Calculated properties

PBE run on GaScAl2B2N6 in #8 finished: heat of formation = -0.90 eV/atom
vdW-DF2 run on Sn3PbSe3S in #123 finished: heat of formation = -0.62 eV/atom